With r2SCAN ΔSCF on r2SCAN+rVV10 geometries, we obtain for a Hf atom (in C7H11HfN; bonded to N and 5 C, and to 2 O of the surface) of the adsorbed product of the step O-H* + O-Hf(C5H5)(NMe2)2* → (O)2Hf(C5H5)(NMe2)* + HNMe2 (earlier: HfCp(NMe2)3 binds at O-H and loses NMe2 as HNMe2) on hydroxylated (-111) surface of monoclinic ZrO2 with 4.5 bridging OH groups per nm² (adsorption density 0.75 nm⁻²) (remark: not checked against measurements; the product may have lower forms; less sure for a transition metal in a compound) a ΔBE(Hf 4f7/2) relative to Hf bonded to 3 N and 5 C in HfCp(NMe2)3(g) of 0.07 eV, an initial-state part of the Hf 4f7/2 shift (relative to Hf bonded to 3 N and 5 C in gaseous HfCp(NMe2)3) of 0.84 eV and a final-state (screening) part of the Hf 4f7/2 shift (relative to Hf bonded to 3 N and 5 C in gaseous HfCp(NMe2)3) of -0.77 eV.

With rev-vdW-DF2, we obtain for N2H4* dissociation to 2 NH2* on Mo(110) pre-covered with 3.6 Br atoms/nm² (in-plane cell area 1.12 nm²) (remark: this method missed its lab check on clean surfaces' barriers; any barrier to entering the layer is left out) an energy of the activated complex relative to the reactant in the gas phase of -1.42 eV.

With r2SCAN+rVV10, we obtain for wurtzite AlN with Zn on 4.17% of the cation sites and Si on 4.17% of the cation sites (stress-free, one quasi-random Al44Zn2Si2N48 cell, lowest unconstrained path found for polarization reversal in 48 formula units) (remark: not checked against measurements) a polarization switching barrier of 92.3 meV per formula unit.

With r2SCAN-D4//ωB97X-D3(BJ), we obtain for e + InH3(PH3) → H + InH2(PH3)+ + 2e (dissociative ionization, gas phase) (remark: not checked against measurements) a 0 K thermochemical threshold energy of 8.91 eV.